Calculated properties

* a free-standing (110) film of 4 cation layers cut from rutile (P42/mnm) TiO2, at +2% biaxial strain, bare: r²SCAN+rVV10 (remark: not checked against measurements; the k-mesh can miss a band edge) mean IE of the two faces 7.59 eV, electron affinity averaged over both surfaces 4.96 eV, calculated E_gap (counting any surface states) 2.63 eV